DFT results

With r2SCAN, we obtain for Mg₂PdGa₃ (P6₃/mmc, No. 194) a reflectance (λ = 450 nm) of 68 %, a reflectance (λ = 550 nm) of 70 %, a reflectance (λ = 633 nm) of 72 % and a reflectance (λ = 650 nm) of 72 %. Calculations on CaMgAg (C2/m, No. 12) with r2SCAN yield a reflectance (λ = 450 nm) of 75 %, a reflectance (λ = 550 nm) of 80 %, a reflectance (λ = 633 nm) of 79 % and a reflectance (λ = 650 nm) of 79 %. Calculations on ScZrTi₂N₄ (P2/m, No. 10) with r2SCAN yield a reflectance (λ = 450 nm) of 14 %, a reflectance (λ = 550 nm) of 57 %, a reflectance (λ = 633 nm) of 77 % and a reflectance (λ = 650 nm) of 79 %. With r2SCAN, we obtain for La2IrZn2 (C2/m) a reflectance (λ = 450 nm) of 51 %, a reflectance (λ = 550 nm) of 49 %, a reflectance (λ = 633 nm) of 53 % and a reflectance (λ = 650 nm) of 53 %. Calculations on MgTa₂N₃ (P6₃/mcm, No. 193) with r2SCAN yield a reflectance (λ = 450 nm) of 43 %, a reflectance (λ = 550 nm) of 44 %, a reflectance (λ = 633 nm) of 46 % and a reflectance (λ = 650 nm) of 46 %. With r2SCAN, we obtain for PdAgAu₆ (P4/mmm, No. 123) a reflectance (λ = 450 nm) of 51 %, a reflectance (λ = 550 nm) of 58 %, a reflectance (λ = 633 nm) of 65 % and a reflectance (λ = 650 nm) of 68 %. With r2SCAN, we obtain for Sc₃NbPt₁₂ (P4/mmm, No. 123) a reflectance (λ = 450 nm) of 59 %, a reflectance (λ = 550 nm) of 60 %, a reflectance (λ = 633 nm) of 58 % and a reflectance (λ = 650 nm) of 58 %. Calculations on Ru₂RhPt (Pmma, No. 51) with r2SCAN yield a reflectance (λ = 450 nm) of 75 %, a reflectance (λ = 550 nm) of 78 %, a reflectance (λ = 633 nm) of 80 % and a reflectance (λ = 650 nm) of 80 %. With r2SCAN, we obtain for V4Mo3Ru (Pmmm) a reflectance (λ = 450 nm) of 57 %, a reflectance (λ = 550 nm) of 60 %, a reflectance (λ = 633 nm) of 64 % and a reflectance (λ = 650 nm) of 64 %. With r2SCAN, we obtain for LaScPt₂Sn₂ (P3̄m1, No. 164) a reflectance (λ = 450 nm) of 44 %, a reflectance (λ = 550 nm) of 45 %, a reflectance (λ = 633 nm) of 45 % and a reflectance (λ = 650 nm) of 44 %. With r2SCAN, we obtain for Ba₂CaPt₇Al₂ (R3̄m, No. 166) a reflectance (λ = 450 nm) of 52 %, a reflectance (λ = 550 nm) of 56 %, a reflectance (λ = 633 nm) of 56 % and a reflectance (λ = 650 nm) of 56 %. With r2SCAN, we obtain for Li₂CdGe (Fm3̄m, No. 225) a reflectance (λ = 450 nm) of 76 %, a reflectance (λ = 550 nm) of 75 %, a reflectance (λ = 633 nm) of 61 % and a reflectance (λ = 650 nm) of 58 %. With r2SCAN, we obtain for MgZrPd (P6̄2m, No. 189) a reflectance (λ = 450 nm) of 52 %, a reflectance (λ = 550 nm) of 58 %, a reflectance (λ = 633 nm) of 67 % and a reflectance (λ = 650 nm) of 67 %. With r2SCAN, we obtain for NbPdZn2 (P4/mmm) a reflectance (λ = 450 nm) of 48 %, a reflectance (λ = 550 nm) of 42 %, a reflectance (λ = 633 nm) of 57 % and a reflectance (λ = 650 nm) of 58 %. Calculations on BaAgGa (C2/m, No. 12) with r2SCAN yield a reflectance (λ = 450 nm) of 47 %, a reflectance (λ = 550 nm) of 47 %, a reflectance (λ = 633 nm) of 52 % and a reflectance (λ = 650 nm) of 52 %. Calculations on CmCu2P2 (P-3m1) with r2SCAN yield a reflectance (λ = 450 nm) of 39 %, a reflectance (λ = 550 nm) of 39 %, a reflectance (λ = 633 nm) of 38 % and a reflectance (λ = 650 nm) of 38 %. With r2SCAN, we obtain for Y₈Ge₅P (I4̄, No. 82) a reflectance (λ = 450 nm) of 39 %, a reflectance (λ = 550 nm) of 43 %, a reflectance (λ = 633 nm) of 45 % and a reflectance (λ = 650 nm) of 46 %. With r2SCAN, we obtain for Zn₂Ga₅Al₂ (Ima2, No. 46) a reflectance (λ = 450 nm) of 84 %, a reflectance (λ = 550 nm) of 83 %, a reflectance (λ = 633 nm) of 83 % and a reflectance (λ = 650 nm) of 83 %. Calculations on BaLa₄S₅ (C2/m, No. 12) with r2SCAN+rVV10 yield a reflectance (λ = 450 nm) of 14 %, a reflectance (λ = 550 nm) of 15 %, a reflectance (λ = 633 nm) of 38 % and a reflectance (λ = 650 nm) of 46 %. Calculations on VW₅Al₂ (P4̄m2, No. 115) with r2SCAN yield a reflectance (λ = 450 nm) of 55 %, a reflectance (λ = 550 nm) of 57 %, a reflectance (λ = 633 nm) of 56 % and a reflectance (λ = 650 nm) of 57 %. Calculations on Pd₅PtCu₆ (Cmmm, No. 65) with r2SCAN yield a reflectance (λ = 450 nm) of 57 %, a reflectance (λ = 550 nm) of 61 %, a reflectance (λ = 633 nm) of 63 % and a reflectance (λ = 650 nm) of 63 %. Calculations on AgZnSb (Aem2, No. 39) with r2SCAN yield a reflectance (λ = 450 nm) of 54 %, a reflectance (λ = 550 nm) of 53 %, a reflectance (λ = 633 nm) of 54 % and a reflectance (λ = 650 nm) of 53 %. With r2SCAN, we obtain for Ba₄Nb₄O₁₁ (P4/mmm, No. 123) a reflectance (λ = 450 nm) of 16 %, a reflectance (λ = 550 nm) of 29 %, a reflectance (λ = 633 nm) of 46 % and a reflectance (λ = 650 nm) of 51 %. Calculations on ScZnGaAl (Pmmm, No. 47) with r2SCAN yield a reflectance (λ = 450 nm) of 66 %, a reflectance (λ = 550 nm) of 61 %, a reflectance (λ = 633 nm) of 58 % and a reflectance (λ = 650 nm) of 57 %. Calculations on La2Ir2Cu (Immm) with r2SCAN yield a reflectance (λ = 450 nm) of 48 %, a reflectance (λ = 550 nm) of 47 %, a reflectance (λ = 633 nm) of 50 % and a reflectance (λ = 650 nm) of 50 %. Calculations on HfNbIn₂ (P4/mmm, No. 123) with r2SCAN yield a reflectance (λ = 450 nm) of 42 %, a reflectance (λ = 550 nm) of 46 %, a reflectance (λ = 633 nm) of 50 % and a reflectance (λ = 650 nm) of 50 %. Calculations on RuIrGa₂ (P4/mmm, No. 123) with r2SCAN yield a reflectance (λ = 450 nm) of 43 %, a reflectance (λ = 550 nm) of 39 %, a reflectance (λ = 633 nm) of 39 % and a reflectance (λ = 650 nm) of 39 %. With r2SCAN, we obtain for BaSr₂LaRh (P4/mmm, No. 123) a reflectance (λ = 450 nm) of 56 %, a reflectance (λ = 550 nm) of 50 %, a reflectance (λ = 633 nm) of 48 % and a reflectance (λ = 650 nm) of 48 %. With r2SCAN, we obtain for Cu5S4 (I-42m) a reflectance (λ = 450 nm) of 20 %, a reflectance (λ = 550 nm) of 3 %, a reflectance (λ = 633 nm) of 59 % and a reflectance (λ = 650 nm) of 66 %. Calculations on YMgAgAl (F4̄3m, No. 216) with r2SCAN yield a reflectance (λ = 450 nm) of 48 %, a reflectance (λ = 550 nm) of 42 %, a reflectance (λ = 633 nm) of 50 % and a reflectance (λ = 650 nm) of 51 %. Calculations on Sc2PtAu (Amm2) with r2SCAN yield a reflectance (λ = 450 nm) of 42 %, a reflectance (λ = 550 nm) of 49 %, a reflectance (λ = 633 nm) of 53 % and a reflectance (λ = 650 nm) of 54 %. With r2SCAN, we obtain for Sc₃Zr₃IrTe₂ (P6̄2m, No. 189) a reflectance (λ = 450 nm) of 47 %, a reflectance (λ = 550 nm) of 54 %, a reflectance (λ = 633 nm) of 56 % and a reflectance (λ = 650 nm) of 56 %.